DFT results

MgIn2GeO6 (R3) | DFT-r2SCAN | ΔHf -2.04 eV/atom
tetragonal Nb2Cu2SiP (P4mm) | DFT-PBEsol | mean atomic volume 13.5 Å³/atom
orthorhombic GeSbAs (Pnma) | DFT-r2SCAN | ΔHf 0.00 eV/atom
trigonal Sr2AlSbO6 (P-3m1) | DFT-r2SCAN | mean atomic volume 12.2 Å³/atom